DFT results

IrSi [Pnma], 0.2 at.% excess Ir | PBEsol + transition-state theory with r2SCAN vibrations (remark: the same calculation in r2SCAN missed its lab check on diffusion in compounds; the perfect crystal would probably distort at 0 K; a lower path may exist; the crystal distorts easily, so it may depend on the cell; may not be converged with the cell's size) | Arrhenius activation energy at 300 °C of the net-transport (not tracer) diffusivity of Ir (along a): 2.25 eV | log10 of the net-transport (not tracer) diffusivity of Ir in cm²/s at 100 °C (along a): -36.5 | log10 of the net-transport (not tracer) diffusivity of Ir in cm²/s at 300 °C (along a): -25.8 | log10 of the net-transport (not tracer) diffusivity of Ir in cm²/s at 400 °C (along a): -22.9